compound & space group & system & method & result & expt. \\
\hline
CoNiB2 & Pmn21 & - & GGA-PBE & maximum first-shell Co–neighbour separation r_max 2.143 angstrom & - \\
CuGaSe2 & Pmn21 & +2% biaxial (100) strain at constant perpendicular cell length & DFT-LDA & calculated E_gap 0.00 eV & unstrained CuGaSe2 (chalcopyrite, I-42d): band gap 1.7 eV (direct) \\
GeSiO4 & Cmmm & uniaxially strained by +3% along [100] & rigid-ion Morse (force field) & strain energy 7.819 meV/atom; uniaxial tensile stress (negative in compression) 9.097 GPa & - \\
Fe3PtNi4 & P4/mmm & uniaxially strained by -0.5% along [001] & GGA-PBEsol & net spin moment 1.42 μ_B/atom & - \\
Sn4S5Se3 & Cm & (100) biaxial strain, ε = -1.5% & GGA-PBEsol & strain energy 2.543 meV/atom; mean in-plane stress σ_∥ (positive = tensile) -1.113 GPa & - \\
PdCuNiSn & Pmn21 & - & DFT-LDA & calculated E_gap 0.00 eV & - \\
BaSrTi2O6 & Fm-3m & - & B3LYP & calculated E_gap 3.64 eV & Ba0.5Sr0.5TiO3 (alloy, Pm-3m): optical gap 3.05 eV (film, spin-coated at 5500 rpm on Si(100), annealed 850 C, reflectance Tauc plot) \\
InAlPAs & R3m & - & PBE0 & calculated E_gap 2.22 eV & - \\